First-principles data

* gaseous Sc(NMe2)3, name: tris(dimethylamido)scandium: r2SCAN-D4//ωB97X-D3(BJ) (remark: not checked against measurements) ionisation energy (vertical) 6.68 eV, adiabatic ionization energy 6.74 eV, adiabatic electron affinity 0.42 eV, vertical detachment energy of the anion 0.56 eV
* gaseous Si(nPr)(OMe)3, name: trimethoxy(propyl)silane: CCSD(T)//ωB97X-D3(BJ) (remark: not checked against measurements) ionisation energy (vertical) 10.10 eV, adiabatic ionization energy 9.01 eV
* gaseous AlMe(acac), name: (acetylacetonato)(methyl)aluminium: CCSD(T)//ωB97X-D3(BJ) (remark: not checked against measurements) ionisation energy (vertical) 6.09 eV, adiabatic ionization energy 4.92 eV, vertical EA 0.39 eV
* gaseous Y(OH)(OiPr)2, name: hydroxodiisopropoxoyttrium: ωB97M-V//ωB97X-D3(BJ) (remark: not checked against measurements) ionisation energy (vertical) 9.28 eV, adiabatic ionization energy 8.53 eV, vertical EA 0.09 eV, adiabatic electron affinity 0.33 eV, vertical detachment energy of the anion 0.55 eV
* gaseous Mg(NH2)(NEt2), name: amido(diethylamido)magnesium: CCSD(T)//ωB97X-D3(BJ) (remark: not checked against measurements) ionisation energy (vertical) 7.43 eV, adiabatic ionization energy 7.17 eV, adiabatic electron affinity 0.21 eV, vertical detachment energy of the anion 0.90 eV
* gaseous MgCl(NiPr2), name: chloro(diisopropylamido)magnesium: PBE0-D3(BJ)//ωB97X-D3(BJ) (remark: not checked against measurements) ionisation energy (vertical) 7.39 eV, adiabatic ionization energy 7.15 eV, adiabatic electron affinity 0.60 eV, vertical detachment energy of the anion 1.57 eV
* gaseous Se(tBu)2, name: bis(tert-butyl)selenium: r2SCAN-D4//ωB97X-D3(BJ) (remark: this method's mean absolute error is over its lab check's limit) ionisation energy (vertical) 7.65 eV
* gaseous Hf(OMe)4(OMe2), name: (dimethyl ether)tetramethoxohafnium: PBE0-D3(BJ)//ωB97X-D3(BJ) (remark: not checked against measurements) ionisation energy (vertical) 8.65 eV, adiabatic ionisation potential (AIP) for forming the rearranged cation 7.90 eV
* gaseous GeF4(NCMe), name: (acetonitrile)tetrafluorogermanium: ωB97M-V//ωB97X-D3(BJ) (remark: not checked against measurements; probably too low, as the hole spreads too widely) ionisation energy (vertical) 13.34 eV
* gaseous WHCl5, name: pentachlorohydridotungsten: CCSD(T)//ωB97X-D3(BJ) (remark: not checked against measurements) ionisation energy (vertical) 10.53 eV, adiabatic ionisation potential (AIP) for forming the rearranged cation 7.48 eV, vertical EA 3.35 eV, adiabatic electron affinity 3.83 eV, vertical detachment energy of the anion 3.96 eV
* gaseous Ga(OH)(Me-amd)2, name: bis(N,N'-dimethylacetamidinato)(hydroxo)gallium: B2GP-PLYP-D3(BJ)//ωB97X-D3(BJ) (remark: not checked against measurements) ionisation energy (vertical) 7.54 eV, adiabatic ionization energy 7.08 eV
* gaseous NbCl5(NMe3), name: pentachloro(trimethylamine)niobium: r2SCAN-D4//ωB97X-D3(BJ) (remark: not checked against measurements) ionisation energy (vertical) 9.72 eV, adiabatic ionization potential (cation consists of loosely bound fragments) 7.94 eV, vertical EA 2.24 eV, adiabatic electron affinity 2.67 eV, vertical detachment energy of the anion 2.77 eV
* gaseous TiCl3(dmae), name: trichloro(2-dimethylaminoethoxo)titanium: PBE0-D3(BJ)//ωB97X-D3(BJ) (remark: not checked against measurements) ionisation energy (vertical) 9.78 eV, adiabatic ionisation potential (AIP) for forming the rearranged cation 7.99 eV, vertical EA 1.50 eV, adiabatic electron affinity 2.08 eV, vertical detachment energy of the anion 2.51 eV
* gaseous CuCl(C2H4), name: chloro(ethylene)copper: B2GP-PLYP-D3(BJ)//ωB97X-D3(BJ) (remark: not checked against measurements; this method's vertical and adiabatic electronic energies are in an impossible order, so at least one is poor) ionisation energy (vertical) 9.53 eV
* gaseous Si(NH2)(NMe2)2, name: amidobis(dimethylamido)silicon: CCSD(T)//ωB97X-D3(BJ) (remark: not checked against measurements) ionisation energy (vertical) 6.16 eV, adiabatic ionization energy 4.97 eV, vertical EA 0.17 eV, adiabatic electron affinity 1.03 eV, vertical detachment energy of the anion 1.74 eV
* gaseous MgCp(NHMe), name: (cyclopentadienyl)(methylamido)magnesium: CCSD(T)//ωB97X-D3(BJ) (remark: not checked against measurements) ionisation energy (vertical) 7.67 eV, adiabatic ionization energy 7.40 eV
* gaseous SeCl(OtBu), name: (tert-butoxo)chloroselenium: PBE0-D3(BJ)//ωB97X-D3(BJ) (remark: not checked against measurements) ionisation energy (vertical) 8.53 eV, adiabatic electron affinity 1.69 eV, vertical detachment energy of the anion 3.28 eV
* gaseous Ge(dmae)2, name: bis(2-dimethylaminoethoxo)germanium: B2GP-PLYP-D3(BJ)//ωB97X-D3(BJ) (remark: not checked against measurements) ionisation energy (vertical) 7.11 eV, adiabatic ionization energy 6.35 eV